A (1 1 0) slab of Ga3AuMg3 in C2/m was studied in DFT (r2SCAN), where its surface formation energy equals 0.8 J m-2.
Na2Cu(C3H2O3N3)4·6H2O in P-1 was studied in r²SCAN+rVV10, where its cell volume per atom equals 9 Å³ per atom.